First-principles data

When the band of the Si-H stretch of SiH bonded to Ge and two Si (one mode per cell) at the reacting site after the step Cl* + H* → HCl(g) (at two bonded surface atoms (Ge-Cl and Ge-H)) on otherwise hydrogen-covered silicon (110) face (computational cell 1.3 nm² in area) is calculated with r2SCAN+rVV10 (remark: the product may have lower forms), the average bond length for the stretching mode is 1.497 angstrom and the Cartesian spring constant between the bonded atoms along the internuclear axis is 15.6 eV/Å².
When Ru replacing Y in monoclinic Al$_{3}$YN$_{4}$ in Cm, no. 8 (ordered phase of the alloy) is calculated with r2SCAN with HSE06 band edges (remark: less sure for a partly filled d or f shell; a charge may not be stable; the host's gap may be too narrow), the double acceptor level (-/2-) above E$_{v}$ is 3.59 eV and the double acceptor level (-/2-) below E$_{c}$ is 0.12 eV.
We ran RPBE//rev-vdW-DF2 on Cu(P(CH3)3)(acac) adsorbed on Al-terminated θ-CuAl2(001) (acac: acetylacetonate) (remark: the same calculation in rev-vdW-DF2 missed its lab check on binding energies; a bond is so stretched that an adsorbate may be little more than its pieces) and found that its free energy of adsorption with harmonic vibrational contributions at 200 °C and 10 Pa is -0.16 eV, its free energy of adsorption with harmonic vibrational contributions at 300 °C and 10 Pa is 0.18 eV and its free energy of adsorption with harmonic vibrational contributions at 400 °C and 10 Pa is 0.51 eV.
When ZrO$_{2}$ in the polar orthorhombic Pca2_1 structure doped with Si at 6.25% of cation sites and containing uncompensated O vacancies at 1.56% of O sites (cell and ions relaxed to zero stress, single Zr$_{30}$Si$_{2}$O$_{63}$ SQS cell) is calculated with r2SCAN+rVV10, the average volume per cation is 33.65 Å³ and the ⟨δ$_{polar}$⟩ of the anions from fluorite sites is 0.240 angstrom.
When a Zn atom (bonded to 4 O; 1.74 Å from the defect) at an O vacancy (charge +2; the missing O was bonded to 1 In and 3 Zn; nearest metals Zn at 1.7 Å, In at 2.0 Å, Zn at 2.6 Å, Zn at 3.1 Å and Zn at 3.2 Å) in amorphous oxide of In and Zn in the atomic ratio 1:3 is calculated with HSE06 on r2SCAN geometries (remark: such values missed their lab check; a learned potential made the glass), the ⁶⁷Zn quadrupolar coupling constant C_Q is 14.6 MHz.
We ran transition-state theory on optB88-vdW//r2SCAN+rVV10 on the reaction pyrrole → NC4H4* + H* (by N-H scission) on a-Al$_{2}$O$_{3}$ (7.2 OH/nm²) (lateral cell area 1.11 nm², under 10 Pa of gas) (remark: r2SCAN+rVV10 missed its lab check on sticking probabilities; includes a surface proton's move; one patch of a glass that a learned potential made; the slab has a lower form; with estimated vibrations) and found that its log10(k/s⁻¹) from the adsorbed state at 250 °C is -2.0.
We ran DD-PBE0 on r2SCAN+rVV10 geometries on a B1-MgO/B1-BeO (001) superlattice (7 cation planes alternating with 1, P21 cell under zero external stress) (remark: not checked against measurements; functionals give different space groups) and found that its theoretical energy gap is 7.85 eV.
We ran RPBE on r2SCAN+rVV10 geometries on one Ir atom on free-standing monolayer 1H-WS2 with a vacancy of one W and all its six S neighbours (remark: the same calculation in r2SCAN+rVV10 missed its lab check; the empty opening is metastable) and found that its depth of the deepest binding site below the free-atom energy (positive if bound) is 8.18 eV and its ΔE$_{min}$ (ref. adatom on pristine sheet) is -6.13 eV.
We ran transition-state theory on r2SCAN+rVV10 on the reaction O-H* + Ru(EtCp)(dmpd) → O-Ru(EtCp)* + Hdmpd (Ru(EtCp)(dmpd) = (2,4-dimethylpentadienyl)(ethylcyclopentadienyl)ruthenium) at a full inhibitor layer of trimethoxy(propyl)silane (bound by Si(nPr)(OMe)3 + H* → SiC5H13O2* + CH4O; 2.8 per nm²) on a-SiO$_{2}$ (4.1 OH/nm²) (lateral cell area 1.45 nm², under 10 Pa of gas) (remark: not checked against measurements; from a constrained structure, not a true saddle; one patch of a glass that a learned potential made; the slab has a lower form; with estimated vibrations) and found that its Arrhenius activation energy E$_{a}$ with the adsorbed state as initial state, T = 250 °C is 3.98 eV, its log10 of the first-order pre-exponential factor for reaction of the adsorbed species in s⁻¹ at 250 °C is 13.4, its log10(k/s⁻¹) from the adsorbed state at 250 °C is -25.0 and its base-10 logarithm of the reactive sticking coefficient, 250 °C is -38.8.
When the reaction LaCl* + 2 F* → La vacancy + LaF2Cl(g) at a top La atom (originally bonded to 9 F) on LaF$_{3}$(0001) (periodic surface cell, 1.33 nm² in area) is calculated with rev-vdW-DF2//r2SCAN+rVV10 (remark: not checked against measurements), the E$_{des}$(etch product) is 5.49 eV.
When hexagonal Pt$_{2}$LuB in P6$_{2}$22, no. 180 (structure optimized with r2SCAN) is calculated with HSE06 + Boltzmann transport with a constant mean free path (remark: the same calculation in r2SCAN missed its lab check; the mean Hall coefficient's sign depends on the scattering that is assumed), the ordinary Hall effect (OHE) coefficient in a weak a-axis magnetic field at 295 K (negative for electrons) is 23.4 ×10⁻¹⁰ m³/C, the ordinary part of the weak-field Hall coefficient at 295 K for H//c (R$_{H}$ < 0 if electron-like) is 29.9 ×10⁻¹⁰ m³/C and the ordinary R$_{H}$ at 295 K (low-field limit, directional average, negative if electron-like) is 25.6 ×10⁻¹⁰ m³/C.
When SiBrI$_{3}$* on the Si-terminated hexagonal MoSi$_{2}$(10-11) surface is calculated with rev-vdW-DF2, the ΔZPE of adsorption is 0.02 eV, the q$_{ads}$ (Bader) is 0.01 e, the ΔΦ upon adsorption (1 adsorbate per 1.07 nm²) is -0.20 eV and the highest harmonic vibrational frequency of the adsorbate is 438 cm-1.